r2SCAN+rVV10 predicts that the reaction CH3O3S* → CH3O2S* + O* at a full inhibitor layer of methanesulfonic acid (bound by MeSO3H → CH3SO3* + ½ H2; 5.4 per nm²) on clean Cu(111) surface (1.48 nm² cell) (remark: this method missed its lab check on layers' densities and losses; other bonds change too) has a largest step barrier relative to a minimum on the path of 1.83 eV.
optB88-vdW//r2SCAN+rVV10 predicts that the reaction C4H11N* → C4H8 + H2N* + H* at a full inhibitor layer of butylamine (bound by BuNH2 → C4H11N*; 1.7 per nm²) on NH2/NH-terminated amorphous Si3N4 (4.3 NH2/nm², 4.3 NH/nm²) (1.16 nm² cell) (remark: r2SCAN+rVV10 missed its lab check on layers' densities and losses; its edge-sharing tetrahedra may be unusually reactive; one patch of a glass that a learned potential made; other bonds change too; the slab has a lower form) has a largest step barrier relative to a minimum on the path of 1.53 eV and a by-product desorption energy of 0.60 eV.